Simulation summary

| Formula | Space group | Method | Remark | Result |
|---|---|---|---|---|
| Mn16SiC4 | C2/m | r2SCAN | - | principal EFG component V_zz at the Si site -1.89 ×10²¹ V/m²; (V_xx − V_yy)/V_zz at the Si site 0.36; principal EFG component V_zz at the C site -1.35 ×10²¹ V/m²; (V_xx − V_yy)/V_zz at the C site 0.62 |
| Sr2Ag3Zn2 | C2/m | r2SCAN | metallic, and in good metals electrons carry most of the heat | K/G 2.34; compressional wave velocity 3.38 km s⁻¹; shear sound velocity 1.76 km s⁻¹; mean sound speed 1.97 km s⁻¹; T_Debye 204 K; minimum lattice thermal conductivity 0.47 W/m-K |
| PbSF | Cmce | r2SCAN+rVV10 | - | average QTAIM atomic volume of Pb 21.8 Å3; average QTAIM atomic volume of S 24.2 Å3; average QTAIM atomic volume of F 14.7 Å3 |
| Na2LiBiI6 | R3 | r2SCAN+rVV10 | - | average Bader charge of Na 0.86 e; average Bader charge of Li 0.91 e; average Bader charge of Bi 1.20 e; average Bader charge of I -0.64 e |
| ordered CaAu2In0.5Ga1.5 | P-4m2 | r2SCAN | - | partial DOS of Ca 3d states at E_F per eV and Ca atom 0.40; partial DOS of Au 5d states at E_F per eV and Au atom 0.10; partial DOS of In 5s states at E_F per eV and In atom 0.054; partial DOS of In 5p states at E_F per eV and In atom 0.44; partial DOS of Ga 4s states at E_F per eV and Ga atom 0.057; partial DOS of Ga 4p states at E_F per eV and Ga atom 0.54 |
| Mg2Ag5In2 | Amm2 | r2SCAN | - | interband contribution to ε_2 at 3 eV 9.9; interband contribution to ε_2 at 5 eV 1.8 |
| C19H12INO | P21 | r2SCAN+rVV10 | - | theoretical energy gap 2.72 eV |
| Ca2SeI2 | R-3m | r2SCAN+rVV10 shifted to the HSE06 gap | - | threshold energy for direct absorption of 1 per micrometer 4.56 eV; theoretical optical absorption onset relative to E_g 0.81 eV; threshold energy for direct absorption of 10 per micrometer 4.61 eV; linear absorption coefficient (direct transitions, 589 nm) 0.00 per μm; maximum theoretical PV efficiency for a 0.5-micrometer-thick absorber (direct absorption only) 0.0 % |